First-principles data

Calculations on C on Si's site near the interface of nitrided SiO2 on 4H-SiC(11-20) (3.7 Å into the 4H-SiC from interface 2, at a site bonded to 4 C) with HSE06 (remark: one site in one model; this method missed its lab check) yield an isotropic C-13 hyperfine coupling of the atom with the most spin at charge state -1 of 130.8 MHz.